Simulation summary

compound, symmetry, case, theory, remark, result
CaSn2Bi2, Cmcm, "neutral Bi vacancy (next to 4 Bi, 4 Ca and 4 Sn), 30-atom cell", r2SCAN, -, average outward relaxation of the first-neighbor shell around the defect -0.074 Å; maximum host-atom displacement Δr_max 0.233 Å
InGa6Sb7, P1, "neutral Ga vacancy (site 5 of 6), 28-atom cell", PBEsol, -, average outward relaxation of the first-neighbor shell around the defect -0.343 Å; maximum host-atom displacement Δr_max 0.414 Å
LaRh4Sc5, No. 123, "neutral vacant Rh site (site 1 of 2), 40-atom cell", r2SCAN, -, average outward relaxation of the first-neighbor shell around the defect -0.006 Å; maximum host-atom displacement Δr_max 0.272 Å
CdMg3Se6Zn2, No. 8, "neutral vacant Mg site (site 3 of 3), 36-atom cell", r2SCAN, -, average outward relaxation of the first-neighbor shell around the defect -0.094 Å; maximum host-atom displacement Δr_max 0.173 Å
ordered SnS0.5Se1.5, No. 31, "neutral vacant S site, 24-atom cell", r²SCAN+D3(BJ), -, average outward relaxation of the first-neighbor shell around the defect 0.041 Å; maximum host-atom displacement Δr_max 0.614 Å
AgCuInY, No. 216, "neutral Cu antisite on the Y site, 32-atom cell", r2SCAN, -, average outward relaxation of the first-neighbor shell around the defect -0.395 Å; maximum host-atom displacement Δr_max 0.408 Å
LaYSbO2, I4mm, "neutral Sb vacancy, 25-atom cell", r2SCAN, -, average outward relaxation of the first-neighbor shell around the defect -0.043 Å; maximum host-atom displacement Δr_max 0.181 Å
Pd2W, No. 139, "neutral vacant Pd site, 27-atom cell", r2SCAN, -, average outward relaxation of the first-neighbor shell around the defect -0.024 Å; maximum host-atom displacement Δr_max 0.076 Å
ordered In0.6Al0.4N, No. 119, "neutral vacant Al site, 50-atom cell", r2SCAN, -, average outward relaxation of the first-neighbor shell around the defect 0.462 Å; maximum host-atom displacement Δr_max 0.465 Å
Al5As6Ga, No. 3, "neutral vacant As site (next to 3 Al and 1 Ga), 24-atom cell", r2SCAN, -, average outward relaxation of the first-neighbor shell around the defect -0.157 Å; maximum host-atom displacement Δr_max 0.534 Å
CoPdZr4, No. 124, "neutral vacant Pd site, 24-atom cell", r2SCAN, -, average outward relaxation of the first-neighbor shell around the defect -0.029 Å; maximum host-atom displacement Δr_max 0.036 Å
Cu3La4O4S4, No. 42, "neutral vacant O site (site 2 of 2), 30-atom cell", r2SCAN, -, average outward relaxation of the first-neighbor shell around the defect 0.208 Å; maximum host-atom displacement Δr_max 0.247 Å
InLa2MgN, No. 123, "neutral vacant Mg site, 30-atom cell", r2SCAN, -, average outward relaxation of the first-neighbor shell around the defect 0.257 Å; maximum host-atom displacement Δr_max 0.257 Å
InN7Sc4Y2, No. 44, "neutral vacant Sc site (site 2 of 4), 28-atom cell", r2SCAN, -, average outward relaxation of the first-neighbor shell around the defect 0.160 Å; maximum host-atom displacement Δr_max 0.182 Å
N2SU2, No. 164, "neutral vacant N site, 30-atom cell", PBEsol, -, average outward relaxation of the first-neighbor shell around the defect 0.084 Å; maximum host-atom displacement Δr_max 0.174 Å
Br6CsLi2Y, No. 1, "neutral vacant Br site (site 4 of 6), 30-atom cell", HSE06, -, average outward relaxation of the first-neighbor shell around the defect 0.597 Å; maximum host-atom displacement Δr_max 1.177 Å
Ag2La3Pt7, No. 12, "neutral vacant La site (16-fold site), 36-atom cell", r2SCAN, -, average outward relaxation of the first-neighbor shell around the defect -0.096 Å; maximum host-atom displacement Δr_max 1.392 Å
C4HfMoZr2, No. 160, "neutral Hf antisite on the Zr site (site 1 of 2), 32-atom cell", r2SCAN, -, average outward relaxation of the first-neighbor shell around the defect -0.014 Å
Ta7NbC8, P2/m, "neutral Ta vacancy (site 3 of 5), 32-atom cell", r2SCAN, -, average outward relaxation of the first-neighbor shell around the defect 0.056 Å; maximum host-atom displacement Δr_max 0.079 Å
AsGa6InSb6, No. 8, "neutral vacant Sb site (site 3 of 6), 42-atom cell", PBEsol, -, average outward relaxation of the first-neighbor shell around the defect -0.619 Å; maximum host-atom displacement Δr_max 0.931 Å
InGa2AlP4, I-4, "neutral Ga-on-In antisite, 40-atom cell", r2SCAN, -, average outward relaxation of the first-neighbor shell around the defect -0.140 Å; maximum host-atom displacement Δr_max 0.141 Å
Ca3LaTe8Y3, No. 166, "neutral Te antisite on the Ca site, 30-atom cell", r2SCAN, "doubtful: the cell, or its vacuum, may be too small for this result", average outward relaxation of the first-neighbor shell around the defect 0.228 Å; maximum host-atom displacement Δr_max 0.526 Å
Al2Ga3P3Sb2, No. 8, "neutral vacant P site (site 1 of 2), 30-atom cell", r2SCAN, -, average outward relaxation of the first-neighbor shell around the defect -0.245 Å; maximum host-atom displacement Δr_max 0.984 Å
Sb3Te2, No. 166, "neutral vacant Te site, 65-atom cell", r2SCAN, -, average outward relaxation of the first-neighbor shell around the defect 0.060 Å; maximum host-atom displacement Δr_max 0.163 Å